First-principles data

C interstitial at the coincidence-site-lattice interface between RhAl(110) and O-terminated α-SiO2(0001) (quartz), area per solute 1.25 nm², supercell with 10:6 surface cells, rotation angle 0°, in-plane strains in SiO2 of 0.9% and -1.1%
functional: PBEsol
remark: not checked against measurements; an idealized interface, with no sites tried inside the SiO2; the partner has distorted
energy of the solute at its most stable segregation site minus that at an interstitial site in bulk RhAl: -3.94 eV

bare RuAl(110), N atom (bonded to 2 C and Si, and to Ru of the surface; one of 2 alike) of intact adsorbed SiH2(NMe2)2, coverage 1.00 per nm²
functional: r2SCAN ΔSCF on r2SCAN+rVV10 geometries
remark: not checked against measurements; at best metastable, as a reacted form is lower
core-level N 1s binding-energy shift (relative to N bonded to 2 C and Si in gaseous SiH2(NMe2)2, after adding the adsorbate-free surface's work function): -1.01 eV
initial-state part of the N 1s shift (relative to N bonded to 2 C and Si in gaseous SiH2(NMe2)2, after adding the adsorbate-free surface's work function): 1.78 eV
final-state (screening) part of the N 1s shift (relative to N bonded to 2 C and Si in gaseous SiH2(NMe2)2, after adding the adsorbate-free surface's work function): -2.79 eV

hydrogen-terminated silicon (111) with one Si-H bond per top-layer atom, etch step (*Si)GeHF2 + HF(g) + H2O(g) → *SiH + GeHF3(g) + H2O(g) (HF breaking the last Ge-Si back bond, with H2O as the proton's relay), cell area 1.15 nm²
functional: RPBE//r2SCAN+rVV10
remark: not checked against measurements
pre-reaction coadsorption energy of the two molecules (negative values indicate binding): -0.28 eV
overall reaction energy (isolated reactants to isolated products): -0.28 eV
E(adsorbed products) − E(separated reactants): -0.13 eV
energy cost of releasing both volatile products from the surface into the gas phase: -0.15 eV

δ-dinickel silicide
functional: PBEsol + Boltzmann transport
remark: the same calculation in r2SCAN missed its lab check
ρph along the a axis at 373 K: 22.3 μΩ cm
b-axis phonon-limited resistivity at 373 K: 20.0 μΩ cm
ρc(373 K), phonon-limited: 24.2 μΩ cm
direction-averaged phonon-limited resistivity at 373 K: 22.0 μΩ cm

isolated system of one neutral oxygen atom and one neutral copper atom, lowest potential curve found, separated-atom asymptote set to zero
functional: scalar-relativistic Hartree-Fock
remark: not checked against measurements
interatomic potential at 0.4 Å: 902.5 eV
interatomic potential at 0.45 Å: 625.1 eV
interatomic potential at 0.5 Å: 441.4 eV
interatomic potential at 0.6 Å: 234.4 eV
interatomic potential at 0.7 Å: 133.6 eV
interatomic potential at 0.8 Å: 79.51 eV

dissociative electron attachment to gas-phase SiFCl2Br yielding F⁻ and SiCl2Br
functional: ωB97M-V//ωB97X-D3(BJ)
remark: not checked against measurements
0 K thermochemical limit for the reaction: 3.23 eV

low-density amorphous structure of InGaZnO4 at 5.24 grams per cubic centimetre, In atom (bonded to 5 O; 3.38 Å from the defect) at interstitial H (charge +1; as a hydroxyl; nearest metals Ga at 2.5 Å, Zn at 2.5 Å, Zn at 2.9 Å, In at 3.1 Å and In at 3.4 Å)
functional: HSE06 on r2SCAN geometries
remark: such values missed their lab check, which had only other elements; a learned potential made the glass
QCC C_Q for In-115: -384 MHz

α-cristobalite SiO2(101) with 4.9 single Si-OH groups per nm², etch step (*O)3Si(OH) + HF(g) + H2O(g) → (*O)2SiF(OH) + *OH + H2O(g) (HF breaking the Si-O back bond, with H2O as the proton's relay), 1.63 nm² supercell
functional: ωB97M-V//r2SCAN+rVV10 with a CCSD(T) cluster correction
remark: r2SCAN+rVV10 missed its lab check on barriers
forward activation barrier starting from the adsorbed reactant: 1.23 eV
energy of the TS referenced to the separated reactants: 0.08 eV
transition-state energy relative to the adsorbed products: 0.49 eV

surface decomposition of MoO(OH)Cl2* to MoO2Cl2* + H* on the Si termination of Mo5Si3(110)
functional: harmonic transition-state theory on r2SCAN+rVV10//rev-vdW-DF2
remark: the same calculation in rev-vdW-DF2 missed its lab check on barriers; a lower path, on which other bonds change too, may exist; the barrier may be far too high, as the path may not begin at the reactant's lowest pose
base-10 logarithm of the per-site reverse rate constant in s⁻¹ at 300 °C and unit coverages: 2.4

decomposition of surface-bound SiHOC(CH3)(CHC(CH3)(O)) to adsorbed acetylacetonate and adsorbed SiH on ruthenium (10-15), acac: acetylacetonate
functional: RPBE//rev-vdW-DF2
remark: a bond is so stretched that an adsorbate may be little more than its pieces; the saddle has no imaginary mode on a rigid slab; a lower path, on which other bonds change too, may exist; the barrier may be far too high, as the path may not begin at the reactant's lowest pose; the saddle is mainly another motion than the bond's breaking
activation energy from the adsorbed reactant: 1.05 eV

aluminum (100) surface, bare before adsorption, with 18.9 × 10¹⁴ O atoms/cm² adsorbed, removal of one surface atom as Al(g), 1.27 nm² supercell
functional: r2SCAN+rVV10
remark: not checked against measurements; a rebuilt layer, which a real surface needn't reach; an upper bound
ΔE_removal at the most favorable site found, with any ligands drawn from the surface: 4.46 eV

bare C54-TiSi2(001), reaction BuSH → SBu* + H* (by S-H scission; BuSH = butanethiol), 1.57 nm² cell
functional: r2SCAN+rVV10
remark: the slab has a lower form
dTS(S–H) of the bond cleaved in the reaction: 1.60 angstrom
lower bound on the imaginary frequency along the reaction coordinate at the transition state: 754 cm-1
zero-point correction to the activation energy measured from the separated reactants: -0.09 eV

ferroelectric orthorhombic (Pca2_1) ZrO2(001) sandwiched between short-circuited Co-terminated CoSi2(001) electrodes, monodomain ferroelectric 8 cation layers thick, CoSi2 (CaF2 structure) constrained to its in-plane lattice, abrupt interfaces, polarization with respect to Fm-3m fluorite
functional: PBEsol with a finer k-mesh on r2SCAN+rVV10 geometries
remark: the same calculation in r2SCAN+rVV10 missed its lab check; includes any change in the interface's bonding
change in electron Schottky barrier height on polarization reversal (P away from minus toward the electrode): -1.00 eV

clean (100)-oriented TiN surface, reaction Ru(PhEt)(Et-chd) → Ru(PhEt)* + Et-chd* (Ru(PhEt)(Et-chd) = (1-ethyl-1,4-cyclohexadiene)(ethylbenzene)ruthenium) at a full inhibitor layer of acetic acid (bound by AcOH → C2H3O2* + ½ H2; 5.6 per nm²), surface cell area 1.78 nm²
functional: r2SCAN+rVV10
remark: not checked against measurements; a structure isn't fully relaxed; from a constrained structure, not a true saddle; its electronic state is in doubt
ETS − EIS, with the adsorbed state as initial state (IS): 4.94 eV

gaseous ZnH(NMe2), name: (dimethylamido)hydridozinc
functional: ωB97M-V without VV10//ωB97X-D3(BJ)
remark: not checked against measurements
mean electronic polarisability at zero frequency: 9.32 Å3

SiO2 on Si(001) (model 3), Si atom (bonded to 4 Si at 2.35 to 2.57 Å; 2.1 Å from the defect's centre; 7.7 Å into the Si from the interface) at a Si vacancy (charge -2; 8.8 Å into the Si from the interface) in a stack
functional: r2SCAN ΔSCF on HSE06 geometries
remark: atoms' shifts narrowly missed their lab check; one small model of the interface; the carrier is trapped on other atoms nearby; the frozen core made Si's shifts 12% too large in test molecules
Si 2p core-level binding-energy shift ΔEB from the average peak position inside the pristine silicon: -0.89 eV

first transition state in the aqueous cleavage of the V-O bond of VO(OH)2-OVO(OH)2 (a cluster model of V2O5) by H2O2 (keeping its O-O bond), 3 further explicit waters, etchant at 1 mol/L, a path on which the metal first binds the new group; at this point: V-O forms
functional: ωB97M-V/SMD//B3LYP-D4
V(central)–O(leaving) Wiberg index: 0.64
charge of the central V in Knizia's intrinsic atomic orbital scheme: 1.44 e
charge of the departing O atom in the intrinsic atomic orbital basis: -0.79 e
Wiberg bond index (WBI) for the incipient V–O bond: 0.06

B at the Σ13(431)[-111] symmetric tilt GB in bcc Mo, solute coverage of 0.99 nm⁻²
functional: r²SCAN
remark: this method missed its lab check
most negative segregation energy among the sites, from the most stable site in bulk Mo (negative = attractive): -2.60 eV

the aqueous conversion of [Fe(NH3)(OH)(H2O)3]⁺ (trigonal bipyramidal, quintet) to [Fe(NH3)(OH)(H2O)4]⁺ (octahedral, quintet), balanced by liquid water
functional: r2SCAN-D4/SMD//B3LYP-D4 with no outer waters
remark: not checked against measurements
ΔG° at 25 °C: 3.0 kJ mol⁻¹

gas-phase bond fission of AsOF2 yielding AsOF + F
functional: CCSD(T)//ωB97X-D3(BJ)
remark: not checked against measurements
dissociation energy at 0 K: 2.37 eV

O vacancy near the SiO2/polar-GaN interfaces, 4.1 Å into amorphous SiO2 from interface 2 (N face, (000-1), of GaN), site bonded to 2 Si
functional: HSE06
remark: one site in one model; a metastable level; this method missed its lab check; includes rebonding
ET,vert(+2→+1) − EV(GaN): 3.62 eV
reorganization energy in the final charge state, q = +2 → +1: 2.52 eV
ΔQ (+2/+1): 8.9 amu^½ Å

complexed product pair [Si(OH)(OSiH3)3···N(CH3)3] from the reaction of HN(CH3)2 with Si(OCH3)(OSiH3)3 in the gas phase, singlet; second reactant: a molecular model of a methoxy group; surface modeled: silica
functional: ωB97X-D3(BJ)
C–N distance (bond formed in the reaction): 1.46 angstrom
Mayer bond order for the carbon–nitrogen bond established in the course of the reaction: 0.98

heavily doped InGaZnO4 (R3m) in which 3.1×10²¹ lutetium atoms per cm³ replace 25% of the zinc atoms, crystal with separate Ga and Zn layers, neutral dopants in a periodic supercell, undoped r2SCAN lattice parameters, without SOC
functional: r²SCAN
remark: not checked against measurements; the valence band edge is ill-defined
ΔE on doping of the lowest split VBM level: -0.999 eV
weight of the lowest split VBM level in the spectral function: 8 %
energy shift upon doping of the second-lowest component of the split valence band maximum: -0.886 eV
spectral weight of the second-lowest sublevel of the split valence band edge: 21 %
shift on doping of the third-lowest level into which the valence band edge splits: -0.459 eV
spectral weight of the third-lowest level into which the valence band edge splits: 45 %

P21/c monoclinic phase of HfO2 with Al dopants at 6.25% of cation sites and charge-neutralizing O vacancies at 1.56% of sites, Hf30Al2O63 SQS supercell, one configuration, matched to the polar phase's (001) plane at +3% biaxial strain, own lowest-energy orientation
functional: HSE06 on r2SCAN+rVV10 geometries
remark: not checked against measurements
calculated electronic band gap (counting any defect levels): 5.71 eV

O vacancy near the interface of SiO2 on relaxed Si0.25Ge0.75(001), 0.1 Å into the Si0.25Ge0.75 from interface 1, total charge 0, reaction: Si-Si + H2 → Si-H + H-Si
functional: HSE06
remark: one path at one site in one model; the reactants have a lower arrangement; not checked against measurements
forward activation energy: 1.60 eV
energy of reaction (final minus initial state): -0.14 eV

unsaturated bond on a Si atom bonded to three O atoms, close to the interface of SiO2 on Si0.75Ge0.25(001) strained to match Si, 3.6 Å into the amorphous SiO2 from interface 2, total charge 0, reaction: Si-H → bare Si + H on a nearby anion
functional: RPBE
remark: one path at one site in one model; the same calculation in HSE06 missed its lab check
forward activation energy: 3.47 eV
reverse barrier: 1.18 eV
energy of reaction (final minus initial state): 2.29 eV

SiF2⁺ + NCO⁻ channel in the electron-impact ion-pair dissociation of gas-phase SiF2(NCO)
functional: PBE0-D3(BJ)//ωB97X-D3(BJ)
remark: not checked against measurements
0 K thermochemical limit for the reaction: 10.33 eV

hydroxylated monoclinic ZrO2(-111) facet bearing 4.5 bridging OH groups per square nanometer, reaction O-H* + MoCl5 → O-MoCl4* + HCl at a full inhibitor layer of acetylacetone (enol) (bound by Hacac + OH* → C5H7O2* + H2O; 3.0 per nm²), less one molecule per cell,, surface cell area 1.33 nm²
functional: r2SCAN+rVV10
remark: not checked against measurements; the reference layer relaxed to a lower form
energy of the adsorbed products relative to the separated reactants: -1.38 eV
overall reaction energy, separated reactants to separated products: -1.45 eV

IrAl in Pm-3m, Cu on Ir's site at the antiphase boundary on (110), with a shift of 1/2[1-11], after sliding sideways from the ideal structure
functional: PBEsol on r2SCAN geometries
remark: not checked against measurements; the reference site may not be converged
ΔE_seg (site adjacent to the fault plane, nearest position, negative = segregation favored): -0.422 eV

periclase (magnesium monoxide), K-on-Mg substitution (K_Mg), charge state -1, free-carrier scattering neglected, defect concentration 1 × 10²⁰ cm⁻³
functional: PBEsol (partly with r2SCAN force constants) + T-matrix and Boltzmann transport
remark: the same calculation in r2SCAN missed its lab check on dopants that give free carriers; the defect's scattering is probably a little low
⟨τph-def⁻¹⟩ at 2 THz: 0.31 ns⁻¹
⟨τph-def⁻¹⟩ at 3 THz: 1.6 ns⁻¹
⟨τph-def⁻¹⟩ at 4 THz: 5.7 ns⁻¹
⟨τph-def⁻¹⟩ at 6 THz: 82 ns⁻¹
⟨τph-def⁻¹⟩ at 8 THz: 120 ns⁻¹
⟨τph-def⁻¹⟩ at 12 THz: 180 ns⁻¹

Ru-doped Rh Σ5 (310)[001] symmetric tilt grain boundary (fcc), most compressed Rh substitutional site, solute coverage 1/0.91 nm⁻²
functional: r²SCAN
remark: this method missed its lab check
solute segregation energy, referenced to a substitutional site in bulk Rh (negative values favour segregation): -0.09 eV

OH-terminated amorphous HfO2 (6.7 OH nm⁻²), HfCl4 adsorbed on a full inhibitor layer of butylphosphonic acid (bound by BuPO3H2 + OH* → PC4H10O3* + H2O; 3.3 per nm²), surface cell area 1.19 nm²
functional: transition-state theory on optB88-vdW//r2SCAN+rVV10
remark: not checked against measurements; it binds more strongly between the inhibitors; one patch of a glass that a learned potential made; rates may be too high at low temperature; with estimated vibrations
kB T² d ln k_des/dT for molecular desorption at 250 °C: 1.18 eV
log10 of the rate coefficient for molecular desorption in s⁻¹ at 150 °C: 3.3
log10 of the rate coefficient for molecular desorption in s⁻¹ at 250 °C: 6.0
log10 of the rate coefficient for molecular desorption in s⁻¹ at 350 °C: 7.9